DFT results

Al self-interstitial diffusion along the Σ3 (111)[1-10] symmetric tilt GB in CsCl-type NiAl by r2SCAN (remark: not checked against measurements; the defect's lowest form includes an antisite, and might come apart) -> segregation energy from the same defect in bulk NiAl (negative if bound) -4.22 eV